{"compound": "As dangling-bond defect (backbonds to one As, one Ga and one In) with the dangling-bond As exchanged for Se, near the interface of Al2O3 on As-terminated In0.5Ga0.5As(001)", "system": "0.9 Å into the In0.5Ga0.5As from interface 1, the upper As-terminated (001) face of In0.5Ga0.5As against Al2O3", "method": "TASK", "remark": "one site in one model; a metastable level in HSE06; the same calculation in HSE06 missed its lab check", "energy of the 0/-1 transition level relative to the valence-band edge of In0.5Ga0.5As [eV]": 0.59}